- ε1-Cu₃Ge (space group #59), cell chosen so that a < b: HSE (remark: not checked against measurements) areal ballistic conductance for transport normal to the (111) plane 0.795 ×10¹⁵ S/m², ⟨G/A⟩ in the ballistic limit, averaged over all plane normals 0.788 ×10¹⁵ S/m²
- Ca₂MgPd₂ (space group #71), r2SCAN-relaxed structure, a < b < c: HSE areal ballistic conductance for transport normal to the (001) plane 0.445 ×10¹⁵ S/m², areal ballistic conductance for transport normal to the (100) plane 0.538 ×10¹⁵ S/m², areal ballistic conductance for transport normal to the (010) plane 0.514 ×10¹⁵ S/m², areal ballistic conductance for transport normal to the (110) plane 0.548 ×10¹⁵ S/m², areal ballistic conductance for transport normal to the (101) plane 0.554 ×10¹⁵ S/m², areal ballistic conductance for transport normal to the (011) plane 0.512 ×10¹⁵ S/m²
- YNiGa₂ (space group #63), r2SCAN cell and atomic positions, with b > c > a: HSE areal ballistic conductance for transport normal to the (001) plane 0.326 ×10¹⁵ S/m², areal ballistic conductance for transport normal to the (100) plane 0.537 ×10¹⁵ S/m², areal ballistic conductance for transport normal to the (010) plane 0.343 ×10¹⁵ S/m², areal ballistic conductance for transport normal to the (110) plane 0.522 ×10¹⁵ S/m², areal ballistic conductance for transport normal to the (101) plane 0.499 ×10¹⁵ S/m², areal ballistic conductance for transport normal to the (011) plane 0.377 ×10¹⁵ S/m²
- SrNi₄Sn₂ (space group #140), geometry optimized at the r²SCAN level: HSE areal ballistic conductance for transport normal to the (001) plane 0.615 ×10¹⁵ S/m², areal ballistic conductance for transport normal to the (100) plane 0.413 ×10¹⁵ S/m², areal ballistic conductance for transport normal to the (110) plane 0.409 ×10¹⁵ S/m², areal ballistic conductance for transport normal to the (101) plane 0.568 ×10¹⁵ S/m², areal ballistic conductance for transport normal to the (111) plane 0.524 ×10¹⁵ S/m²
- B2 RhGa (space group #221), geometry optimized at the r²SCAN level: GGA-PBEsol areal ballistic conductance for transport normal to the (001) plane 0.583 ×10¹⁵ S/m², areal ballistic conductance for transport normal to the (110) plane 0.511 ×10¹⁵ S/m², areal ballistic conductance for transport normal to the (111) plane 0.526 ×10¹⁵ S/m²
- HfAs₂ (space group #62), r²SCAN geometry, b < a < c setting: r2SCAN with spin–orbit coupling areal ballistic conductance for transport normal to the (111) plane 0.0742 ×10¹⁵ S/m²
- W2N (space group I41/amd), r2SCAN structure: HSE (remark: the lattice has imaginary phonons at 295 K in one or more functionals) areal ballistic conductance for transport normal to the (001) plane 0.710 ×10¹⁵ S/m², areal ballistic conductance for transport normal to the (100) plane 0.864 ×10¹⁵ S/m², areal ballistic conductance for transport normal to the (110) plane 0.859 ×10¹⁵ S/m², areal ballistic conductance for transport normal to the (101) plane 0.854 ×10¹⁵ S/m², areal ballistic conductance for transport normal to the (111) plane 0.857 ×10¹⁵ S/m²
- B2 LaTl, geometry optimized at the r²SCAN level: r²SCAN areal ballistic conductance for transport normal to the (001) plane 0.300 ×10¹⁵ S/m², areal ballistic conductance for transport normal to the (110) plane 0.309 ×10¹⁵ S/m², areal ballistic conductance for transport normal to the (111) plane 0.298 ×10¹⁵ S/m²
- C15 Al₂Lu: TASK (remark: not checked against measurements) areal ballistic conductance for transport normal to the (001) plane 0.511 ×10¹⁵ S/m², areal ballistic conductance for transport normal to the (110) plane 0.525 ×10¹⁵ S/m², areal ballistic conductance for transport normal to the (111) plane 0.529 ×10¹⁵ S/m², ⟨G/A⟩ in the ballistic limit, averaged over all plane normals 0.524 ×10¹⁵ S/m²
- D022 HfGa3 (space group I4/mmm): TASK (remark: not checked against measurements) areal ballistic conductance for transport normal to the (001) plane 0.467 ×10¹⁵ S/m², areal ballistic conductance for transport normal to the (100) plane 0.527 ×10¹⁵ S/m², areal ballistic conductance for transport normal to the (110) plane 0.483 ×10¹⁵ S/m², areal ballistic conductance for transport normal to the (101) plane 0.526 ×10¹⁵ S/m², areal ballistic conductance for transport normal to the (111) plane 0.486 ×10¹⁵ S/m², ⟨G/A⟩ in the ballistic limit, averaged over all plane normals 0.501 ×10¹⁵ S/m²
- WNiP (space group #189), geometry optimized at the r²SCAN level: r2SCAN with spin–orbit coupling areal ballistic conductance for transport normal to the (0001) plane 0.393 ×10¹⁵ S/m², areal ballistic conductance for transport normal to the (101̄0) plane 0.434 ×10¹⁵ S/m², areal ballistic conductance for transport normal to the (112̄0) plane 0.439 ×10¹⁵ S/m², areal ballistic conductance for transport normal to the (101̄1) plane 0.412 ×10¹⁵ S/m²
- Ti₂Rh₆B (space group #225), geometry optimized at the r²SCAN level: r2SCAN with spin–orbit coupling areal ballistic conductance for transport normal to the (001) plane 0.676 ×10¹⁵ S/m², areal ballistic conductance for transport normal to the (110) plane 0.672 ×10¹⁵ S/m², areal ballistic conductance for transport normal to the (111) plane 0.697 ×10¹⁵ S/m²
- LaOsGe₃ (space group #107), geometry optimized at the r²SCAN level: r2SCAN with spin–orbit coupling areal ballistic conductance for transport normal to the (001) plane 0.462 ×10¹⁵ S/m², areal ballistic conductance for transport normal to the (100) plane 0.302 ×10¹⁵ S/m², areal ballistic conductance for transport normal to the (110) plane 0.294 ×10¹⁵ S/m², areal ballistic conductance for transport normal to the (101) plane 0.345 ×10¹⁵ S/m², areal ballistic conductance for transport normal to the (111) plane 0.320 ×10¹⁵ S/m²
- LiIrAl₂ (space group #225): GGA-PBEsol (remark: not checked against measurements) areal ballistic conductance for transport normal to the (001) plane 0.899 ×10¹⁵ S/m², areal ballistic conductance for transport normal to the (110) plane 0.887 ×10¹⁵ S/m², areal ballistic conductance for transport normal to the (111) plane 0.873 ×10¹⁵ S/m², ⟨G/A⟩ in the ballistic limit, averaged over all plane normals 0.891 ×10¹⁵ S/m²
- ScCu₂Si₂ (space group #139), geometry optimized at the r²SCAN level: GGA-PBEsol areal ballistic conductance for transport normal to the (001) plane 0.394 ×10¹⁵ S/m², areal ballistic conductance for transport normal to the (100) plane 0.419 ×10¹⁵ S/m², areal ballistic conductance for transport normal to the (110) plane 0.404 ×10¹⁵ S/m², areal ballistic conductance for transport normal to the (101) plane 0.420 ×10¹⁵ S/m², areal ballistic conductance for transport normal to the (111) plane 0.403 ×10¹⁵ S/m²
- LuNiSi2 (space group Cmcm), r2SCAN structure, axes a < c < b: r2SCAN with spin–orbit coupling areal ballistic conductance for transport normal to the (111) plane 0.555 ×10¹⁵ S/m²